At the r2SCAN+rVV10 level, C₁₆H₁₀F₈I₂O₃S (P1̄, triclinic) shows a S 3p orbital occupancy per atom of 2.8, an occupied S 3p band center relative to the valence band maximum of -4.60 eV, an I 5p orbital occupancy per atom of 4.8, an occupied I 5p band center relative to the valence band maximum of -1.89 eV, a F 2p orbital occupancy per atom of 5.2 and an occupied F 2p band center relative to the valence band maximum of -6.51 eV. At the r2SCAN level, La₂Mn₃Si₅ (P1̄, triclinic) shows a Si 3p orbital occupancy per atom of 3.0 and a normalized first moment of the occupied Si 3p projected density of states about E_F of -3.46 eV. According to r2SCAN, HfRh6Sb (P4/mmm) has a Hf 5d orbital occupancy per atom of 2.8, a normalized first moment of the occupied Hf 5d projected density of states about E_F of -2.98 eV, a Rh 4d orbital occupancy per atom of 8.3, a normalized first moment of the occupied Rh 4d projected density of states about E_F of -2.68 eV, a Sb 5s orbital occupancy per atom of 1.5 and a normalized first moment of the occupied Sb 5s projected density of states about E_F of -10.36 eV. According to r2SCAN, La2RhZn6 (P-3m1) has a La 5d orbital occupancy per atom of 2.9, a normalized first moment of the occupied La 5d projected density of states about E_F of -2.05 eV, a La 4f orbital occupancy per atom of 0.2, a normalized first moment of the occupied La 4f projected density of states about E_F of -1.44 eV, a Rh 4d orbital occupancy per atom of 8.6 and a normalized first moment of the occupied Rh 4d projected density of states about E_F of -2.07 eV. According to r2SCAN, Ti2NiGa3 (Pmm2) has a Ti 3d orbital occupancy per atom of 2.9, a normalized first moment of the occupied Ti 3d projected density of states about E_F of -1.81 eV, a Ni 3d orbital occupancy per atom of 8.8, a normalized first moment of the occupied Ni 3d projected density of states about E_F of -2.04 eV, a Ga 4s orbital occupancy per atom of 1.0 and a normalized first moment of the occupied Ga 4s projected density of states about E_F of -7.41 eV. At the r2SCAN+rVV10 level, C₈H₆Cl₂Cu₂N₄ (P2₁/c, monoclinic) shows a H 1s orbital occupancy per atom of 0.6, an occupied H 1s band center relative to the valence band maximum of -7.22 eV, a Cl 3p orbital occupancy per atom of 5.7 and an occupied Cl 3p band center relative to the valence band maximum of -2.97 eV. According to r2SCAN+U, FeInVF6 (C2) has a Fe 3d orbital occupancy per atom of 6.1, an occupied Fe 3d band center relative to the valence band maximum of -3.29 eV, an In 5s orbital occupancy per atom of 1.9, an occupied In 5s band center relative to the valence band maximum of -1.61 eV, an In 5p orbital occupancy per atom of 0.3 and an occupied In 5p band center relative to the valence band maximum of -5.35 eV. At the r2SCAN+U level, Np₃O₁₂TeTl₂ (P1̄, triclinic) shows a Tl 6s orbital occupancy per atom of 1.9, an occupied Tl 6s band center relative to the valence band maximum of -3.74 eV, a Tl 6p orbital occupancy per atom of 0.4, an occupied Tl 6p band center relative to the valence band maximum of -2.95 eV, a Np 6d orbital occupancy per atom of 1.6 and an occupied Np 6d band center relative to the valence band maximum of -4.10 eV. At the r2SCAN level, F₅KSb (Cm, monoclinic) shows a K 3p orbital occupancy per atom of 6.0, an occupied K 3p band center relative to the valence band maximum of -10.89 eV, a Sb 5s orbital occupancy per atom of 1.1, an occupied Sb 5s band center relative to the valence band maximum of -6.22 eV, a Sb 5p orbital occupancy per atom of 1.0 and an occupied Sb 5p band center relative to the valence band maximum of -4.39 eV. According to r2SCAN, La2Pt2Si (Immm) has a La 5d orbital occupancy per atom of 2.1, a normalized first moment of the occupied La 5d projected density of states about E_F of -2.77 eV, a La 4f orbital occupancy per atom of 0.2, a normalized first moment of the occupied La 4f projected density of states about E_F of -2.24 eV, a Pt 5d orbital occupancy per atom of 8.9 and a normalized first moment of the occupied Pt 5d projected density of states about E_F of -3.80 eV. According to r2SCAN+rVV10, Fr2OsO3 (P63/mmc) has an Os 5d orbital occupancy per atom of 5.7, an occupied Os 5d band center relative to the valence band maximum of -3.72 eV, an O 2p orbital occupancy per atom of 4.9 and an occupied O 2p band center relative to the valence band maximum of -4.28 eV. According to r2SCAN, B₁₂BaGd (P4/mmm, tetragonal) has a B 2p orbital occupancy per atom of 2.5 and a normalized first moment of the occupied B 2p projected density of states about E_F of -5.42 eV. At the r2SCAN level, ZrTi2Ni3PdAs4 (Pm) shows a Zr 4d orbital occupancy per atom of 3.2, a normalized first moment of the occupied Zr 4d projected density of states about E_F of -3.01 eV, a Ti 3d orbital occupancy per atom of 2.9, a normalized first moment of the occupied Ti 3d projected density of states about E_F of -2.36 eV, a Ni 3d orbital occupancy per atom of 8.9 and a normalized first moment of the occupied Ni 3d projected density of states about E_F of -2.32 eV. At the r2SCAN level, Mo₂Zr (P6₃/mmc, hexagonal) shows a Zr 4d orbital occupancy per atom of 2.9, a normalized first moment of the occupied Zr 4d projected density of states about E_F of -1.69 eV, a Mo 4d orbital occupancy per atom of 5.2 and a normalized first moment of the occupied Mo 4d projected density of states about E_F of -2.22 eV. At the r2SCAN level, In₃Ir₂Mg₃Rh (P6̄2m, hexagonal) shows a Rh 4d orbital occupancy per atom of 8.6, a normalized first moment of the occupied Rh 4d projected density of states about E_F of -2.37 eV, an Ir 5d orbital occupancy per atom of 8.4, a normalized first moment of the occupied Ir 5d projected density of states about E_F of -2.15 eV, an In 5s orbital occupancy per atom of 1.3 and a normalized first moment of the occupied In 5s projected density of states about E_F of -6.16 eV. At the r2SCAN level, Ti2Cr2AlC3 (P63/mmc) shows a Ti 3d orbital occupancy per atom of 2.8, a Cr 3d orbital occupancy per atom of 5.0, a normalized first moment of the occupied Cr 3d projected density of states about E_F of -2.39 eV, an Al 3p orbital occupancy per atom of 2.2, a normalized first moment of the occupied Al 3p projected density of states about E_F of -3.26 eV and a C 2p orbital occupancy per atom of 3.3. According to r2SCAN, InN₂Ti₃ (P6₃/mmc, hexagonal) has an In 5s orbital occupancy per atom of 1.1, a normalized first moment of the occupied In 5s projected density of states about E_F of -6.06 eV, an In 5p orbital occupancy per atom of 2.3, a normalized first moment of the occupied In 5p projected density of states about E_F of -3.40 eV, a Ti 3d orbital occupancy per atom of 2.7 and a normalized first moment of the occupied Ti 3d projected density of states about E_F of -2.98 eV. At the r2SCAN level, Ag₅La₂Zn₃ (Ibam, orthorhombic) shows a La 5d orbital occupancy per atom of 2.5, a normalized first moment of the occupied La 5d projected density of states about E_F of -2.11 eV, a La 4f orbital occupancy per atom of 0.2, a normalized first moment of the occupied La 4f projected density of states about E_F of -1.75 eV, an Ag 4d orbital occupancy per atom of 9.8 and a normalized first moment of the occupied Ag 4d projected density of states about E_F of -5.12 eV. At the r2SCAN+rVV10 level, Sr4AsS2Cl (I4/mmm) shows an As 4s orbital occupancy per atom of 1.7, an occupied As 4s band center relative to the valence band maximum of -8.89 eV, an As 4p orbital occupancy per atom of 5.0, an occupied As 4p band center relative to the valence band maximum of -0.73 eV, a S 3p orbital occupancy per atom of 5.4 and an occupied S 3p band center relative to the valence band maximum of -2.46 eV. According to r2SCAN, Co₂Eu₂O₂SSe (P3m1, trigonal) has an O 2p orbital occupancy per atom of 4.9, a normalized first moment of the occupied O 2p projected density of states about E_F of -4.69 eV, a Se 4p orbital occupancy per atom of 4.8, a normalized first moment of the occupied Se 4p projected density of states about E_F of -4.09 eV, a S 3p orbital occupancy per atom of 4.8 and a normalized first moment of the occupied S 3p projected density of states about E_F of -4.54 eV. According to r2SCAN, Au₂ScZn₄ (P4₂/mnm, tetragonal) has a Sc 3d orbital occupancy per atom of 2.0, a normalized first moment of the occupied Sc 3d projected density of states about E_F of -2.14 eV, an Au 5d orbital occupancy per atom of 9.7, a normalized first moment of the occupied Au 5d projected density of states about E_F of -5.38 eV, a Zn 3d orbital occupancy per atom of 10 and a normalized first moment of the occupied Zn 3d projected density of states about E_F of -7.81 eV. According to r2SCAN+U, BaCCoF₂O₃ (P6₃, hexagonal) has a Ba 5p orbital occupancy per atom of 6.0, an occupied Ba 5p band center relative to the valence band maximum of -10.69 eV, a Co 3d orbital occupancy per atom of 7.2, an occupied Co 3d band center relative to the valence band maximum of -2.29 eV, a C 2p orbital occupancy per atom of 1.4 and an occupied C 2p band center relative to the valence band maximum of -6.60 eV. According to r2SCAN, Cu₂Li₂Se₄Zr (C2/m, monoclinic) has a Cu 3d orbital occupancy per atom of 9.7, an occupied Cu 3d band center relative to the valence band maximum of -2.41 eV, a Zr 4d orbital occupancy per atom of 2.8, a Se 4p orbital occupancy per atom of 4.9 and an occupied Se 4p band center relative to the valence band maximum of -3.53 eV. At the r2SCAN level, CsScTe3O8 (P-1) shows a Cs 5p orbital occupancy per atom of 6.0, an occupied Cs 5p band center relative to the valence band maximum of -6.07 eV, a Sc 3d orbital occupancy per atom of 1.1, an occupied Sc 3d band center relative to the valence band maximum of -2.80 eV, a Te 5s orbital occupancy per atom of 1.3 and an occupied Te 5s band center relative to the valence band maximum of -7.89 eV.